First-principles data

Task: estimate the r2SCAN+rVV10 result for initially bare tetragonal SrTiO3(001), SrO-ended, after adsorbing 14.9 HCl per nm² (1.21 nm² cell) (remark: a lower structure may exist; a rebuilt layer, which a real surface needn't reach).
Answer: pre-modification mean Bader charge, lifted surface O bonded to 2 added H -1.39 e, post-modification mean Bader charge, lifted surface O bonded to 2 added H -1.27 e, mean intact O–Sr back-bond length prior to modification for a raised surface O atom that binds 2 added H 2.759 angstrom and final mean length of the O–Sr back bonds that survive modification, for surface O lifted and bonded to 2 added H 2.663 angstrom

Task: estimate the r2SCAN+rVV10 result for the (1-102) surface of α-Al₂O₃ with 12.3 HF per nm² adsorbed on the clean surface (periodic surface cell, 1.22 nm² in area) (remark: a rebuilt layer, which a real surface needn't reach).
Answer: pre-modification mean Bader charge, lifted surface O bonded to 2 added H -1.70 e and post-modification mean Bader charge, lifted surface O bonded to 2 added H -1.19 e

Q: What does r2SCAN+rVV10 give for Ge(111):H (1 ML H on the top Ge atoms) after adsorption of 21.7 O per nm² (periodic surface cell, 1.25 nm² in area) (remark: a rebuilt layer, which a real surface needn't reach)?
A: The pre-modification mean Bader charge, lifted surface Ge bonded to 4 added O is 0.31 e and the post-modification mean Bader charge, lifted surface Ge bonded to 4 added O is 2.51 e.

Task: estimate the r2SCAN+rVV10 result for Cl-covered AlN(10-10) at a coverage of 8.6 Cl atoms/nm², starting from the clean surface (periodic surface cell, 0.93 nm² in area) (remark: a rebuilt layer, which a real surface needn't reach).
Answer: avg. Bader partial charge prior to modification, surface Al binding 2 added Cl 2.44 e, ⟨q_Bader⟩ after modification, surface Al coordinated by 2 added Cl 2.49 e, starting mean length of the surviving Al–N back bonds at surface Al to which 2 added Cl will be bonded 1.833 angstrom and ⟨d(Al–N)⟩ of the intact back bonds after modification for surface Al bonded to 2 of the added Cl atoms 1.950 angstrom